{"compound": "H-containing amorphous SiBCN (8 at.% H, simulated as Si28B24N54C8H10)", "system": "reaction B-C + NH3 → B-NH2 + H-C of one molecule with one B-C bond, at one 1.62 Å bond picked as typical, with the attacked B bonded to 2 N and 1 C, and the leaving C to 3 B and 1 Si at angles of 104°, 113° and 133° to the bond, in the product", "method": "r2SCAN+rVV10", "remark": "the glass is a bond-switching model", "distance between the attacked B and the leaving C [Å]": 2.76, "r(B_attacked–N_molecule) [Å]": 1.43, "distance between the N of the molecule and the transferred H [Å]": 3.13, "distance of the transferred hydrogen atom from the leaving carbon atom [Å]": 1.09}